Calculated properties

Q: What does transition-state theory on rev-vdW-DF2//r2SCAN+rVV10 give for the reaction BH3 → BH2* + H* (dissociative adsorption) on pristine Co(0001) surface (periodic surface cell, 0.84 nm²) (remark: r2SCAN+rVV10 missed its lab check on barriers)?
A: The log10 k_ads→TS (k in s⁻¹) at 100 °C is 10.3, the log10 k_ads→TS (k in s⁻¹) at 200 °C is 11.0, the log10 k_ads→TS (k in s⁻¹) at 300 °C is 11.5 and the log10 k_ads→TS (k in s⁻¹) at 400 °C is 11.8.

Q: What does PBEsol ΔSCF on r2SCAN geometries give for an Al atom (bonded to 3 O at 1.73 to 1.78 Å and 1 N at 1.84 Å; bonded to the added N; 3.0 Å into the amorphous Al2O3 from the electrode's outer plane) at N on O's site (1.2 Å outside the electrode's outer plane) in a stack of amorphous Al2O3 between W(110) electrodes with 6.2 more O per nm² (remark: atoms' shifts narrowly missed their lab check; one small model of the interface; the stack has a lower, rebuilt form; the frozen core made Al's shifts 12% off in test molecules)?
A: The XPS binding-energy shift of Al 2p from the same atom's defect-free value is -0.64 eV, the ΔE_B^initial(Al 2p) vs. the same atom without the defect is -0.45 eV and the final-state term of ΔE_B(Al 2p) relative to the same atom in the defect-free model is -0.19 eV.

Q: What does HSE06 + one-dimensional multiphonon theory give for a vacancy–H defect pair (V_C–H_i) in 4H-silicon carbide (at the k site of C, total magnetic moment 1 μ_B for q = 0 and 0 μ_B for q = -1) (remark: such values missed their lab check badly, and real capture can be far faster)?
A: The σ_n (direct multiphonon, 300 K, q = 0) is 1.4e-15 cm², the σ_n (direct multiphonon, 150 K, q = 0) is 1.9e-15 cm², the σ_n (direct multiphonon, 450 K, q = 0) is 1.2e-15 cm², the C_n (300 K, direct multiphonon capture, defect charge q = 0 before capture) is 2.8e-08 cm³/s and the E_σ for electron capture near 300 K, initial charge state q = 0 is -0.01 eV.

Task: estimate the HSE06 on r2SCAN geometries result for Si3Ge:Se (P-4m2, [Se] = 7.5×10²⁰ cm⁻³, 2.08% of Si sites) (ordered alloy host, neutral periodic dopants, site surrounded by 2 Si and 2 Ge, undoped r2SCAN lattice kept, Wyckoff site symmetry mm2, no SOC) (remark: not checked against measurements; another form is close in energy, and other methods may prefer it; its carriers are neither clearly free nor bound).
Answer: shift of the valence band maximum on doping, referenced to the host atomic cores -0.095 eV, Bloch spectral weight of the VB edge 97 %, VBM weight on Se 2.0 %, doping-induced conduction band edge shift (aligned at the host cores) -0.064 eV, spectral weight retained by the conduction band edge 97 % and selenium character of the conduction band edge 2.3 %